crystal & space group & functional & computed E$_{g}$ [eV] \\
\hline
hexagonal LuTaN$_{2}$ & P6$_{3}$/mmc & HSE06 hybrid DFT & 0.13 \\
orthorhombic Cu$_{3}$ScO$_{6}$ & Cmmm & r2SCAN meta-GGA & 0.47 \\